Simulation summary

* one hydrogen atom introduced into the amorphous Ta50Si20N30 structure, in one cell, at the highest saddle of the easiest endless path, with nearby atoms Si 1.53, Ta 2.23, Ta 2.41 Å away: r2SCAN (remark: a learned potential made the glass) q_Bader(H) -0.63 e, approximate partial molar volume of hydrogen (per atom) 2.4 Å^3, largest displacement magnitude among host atoms (on N) 0.22 angstrom